Calculated properties

GGA-PBEsol gives a substitutional Se impurity at the P site (Se_P) (site 4 of 8) in In3GaP4 [R3m, rhombohedral] (1-in-24 replacement) a substitutional energy of 0.22 eV. GGA-PBEsol gives Cu substituting for Ru in Ru3Pt [P63/mmc] (1 in 18) a substitutional energy of 0.34 eV. r²SCAN gives a substitutional Te impurity at the S site (Te_S) (site 2 of 4) in MgZn3S2Se2 [P3m1, trigonal] (1-in-12 replacement) a substitutional energy of 0.93 eV. HSE gives a substitutional Cd impurity at the As site (Cd_As) in KAs4O6Br [P6/mmm, hexagonal] (1-in-12 replacement) (remark: doubtful: it includes the strain energy of another functional's geometry) a substitutional energy of 2.62 eV. r2SCAN+SOC gives a substitutional Ag impurity at the Hf site (Ag_Hf) (13-fold site) in Hf5Te4 [I4/m, tetragonal] (1-in-15 replacement) (remark: doubtful: it includes the strain energy of another functional's geometry) a substitutional energy of 1.52 eV. HSE predicts that a substitutional In impurity at the Bi site (In_Bi) in Bi2Se3O10 [C2/c, monoclinic] (1-in-4 replacement) has a substitutional energy of -0.30 eV. r2SCAN+SOC gives Zn substituting for Ga (site 1 of 3) in Ca3Ga5 [P21/m] (1 in 20) (remark: doubtful: it includes the strain energy of another functional's geometry) a substitutional energy of 0.57 eV. LDA predicts that a substitutional Br impurity at the Po site (Br_Po) in HgAl2Po4 [I-4, tetragonal] (1-in-20 replacement) (remark: doubtful: it includes the strain energy of another functional's geometry) has a substitutional energy of -0.76 eV. HSE gives Pd substituting for Rh (8-fold site) in ScRh4Ga3 [R-3m] (1 in 16) a substitutional energy of 0.70 eV. PET-OMat-S (machine-learned potential) predicts that a substitutional Zr impurity at the Sc site (Zr_Sc) in YScCu2Ga2 [P-3m1, trigonal] (1-in-6 replacement) has a substitutional energy of 0.18 eV. HSE predicts that Se substituting for W in WAs2 [C2/m] (1 in 12) (remark: doubtful: it includes the strain energy of another functional's geometry) has a substitutional energy of 2.70 eV. r2SCAN+D3(BJ)-ATM+SOC predicts that a substitutional Y impurity at the Sr site (Y_Sr) in perovskite strontium tin oxide [Pnma, orthorhombic] (1-in-8 replacement) has a substitutional energy of -0.25 eV. r2SCAN+rVV10 gives Ti substituting for V in VPt7Ge2 [I4/mmm] (1 in 5) (remark: doubtful: it includes the strain energy of another functional's geometry) a substitutional energy of -1.69 eV. GGA-PBEsol predicts that a substitutional Si impurity at the Ge site (Si_Ge) in Be2SnGeP4 [I-4, tetragonal] (1-in-4 replacement) has a substitutional energy of -0.38 eV. rMS-RPBEl gives a substitutional Sn impurity at the In site (Sn_In) (site 4 of 5) in In5GaP2Sb4 [Pmm2, orthorhombic] (1-in-10 replacement) (remark: doubtful: it includes the strain energy of another functional's geometry) a substitutional energy of 0.58 eV. r2SCAN+rVV10 predicts that a substitutional O impurity at the S site (O_S) (next to 6 Sr) in Sr4PbS5 [I4/mmm, tetragonal] (1-in-25 replacement) has a substitutional energy of 0.01 eV. GGA-PBEsol gives a substitutional P impurity at the Sb site (P_Sb) in GaAl5As5Sb [P3m1, trigonal] (1-in-4 replacement) a substitutional energy of -1.10 eV. r2SCAN+SOC gives a substitutional N impurity at the S site (N_S) in Y2TeS [P6_3/mmc, hexagonal] (1-in-8 replacement) a substitutional energy of 1.46 eV. MACE-MPA-0+D3(BJ) (machine-learned potential) predicts that a substitutional Ti impurity at the W site (Ti_W) (site 2 of 2) in WMoS3Se [P-6m2, hexagonal] (1-in-6 replacement) has a substitutional energy of -0.93 eV. HSE predicts that a substitutional Cu impurity at the Ag site (Cu_Ag) in SrAg2GaSn [I4mm, tetragonal] (1-in-10 replacement) (remark: doubtful: it includes the strain energy of another functional's geometry) has a substitutional energy of 0.10 eV. HSE gives a substitutional Sn impurity at the Al site (Sn_Al) in Pd2CuAl4 [P4/mmm, tetragonal] (1-in-16 replacement) (remark: doubtful: it includes the strain energy of another functional's geometry) a substitutional energy of 0.88 eV. r2SCAN+SOC gives a substitutional Zn impurity at the In site (Zn_In) (4-fold site) in CaIn5O8 [F-43m, cubic] (1-in-20 replacement) (remark: doubtful) a substitutional energy of -0.68 eV. GGA-PBEsol predicts that a substitutional Co impurity at the Pd site (Co_Pd) in Sc2Pd [Fd-3m, cubic] (1-in-8 replacement) has a substitutional energy of 1.15 eV. GGA-PBEsol gives a substitutional Zr impurity at the La site (Zr_La) in La2NiCuGe2 [P-6m2, hexagonal] (1-in-8 replacement) a substitutional energy of 0.62 eV.